DFT results

## wurtzite GaN co-doped with Be (12.5% of cation sites) and Ti (12.5% of cation sites), zero external stress, random alloy modelled by one Ga36Be6Ti6N48 SQS
GGA-PBEsol results
remark: not checked against measurements
kt2 (electromechanical coupling): 2.9 %